Calculated properties

Calculations on a surface W atom (bonded to 10 W, and to N and F of the adsorbate; 0.1 Å above the adsorbate-free surface's top heavy atom; one of 2 alike) beside reacted NF3 (split into N (on W) and 3 × F (on W)) on clean W(110) (surface coverage 0.88 nm⁻²) with RPBE ΔSCF on r2SCAN+rVV10 geometries (remark: its lab check passed, but had no case like this; other products may be lower) yield an E_B(W 4f7/2) (E_F = 0, calibrated to one experimental line) of 31.49 eV and a W 4f7/2 chemical shift referenced to the substrate's own W 4f7/2 line of 0.10 eV.